Simulation summary

A surface N atom (bonded to H and Si, and to B of the adsorbate; donating an H bond to N; level with the adsorbate-free surface's top heavy atom) beside the adsorbed product of the step N-BCl2* + NH3 → N-BCl(NH2)* + HCl (earlier: BCl3 binds at N-H and loses Cl as HCl) on β-Si3N4(0001) surface with 6.0 NH2 and 6.0 NH groups per nm² (areal coverage of 0.67 per square nanometer) was studied in PBEsol ΔSCF on r2SCAN+rVV10 geometries (remark: its lab check passed, but had no case like this; the product may have lower forms), where its binding energy Eb of the nitrogen 1s level with respect to the vacuum level of the surface without adsorbates (calibrated to one measured line) equals 401.56 eV and its N 1s relative binding energy (substrate line set to zero) equals 1.01 eV.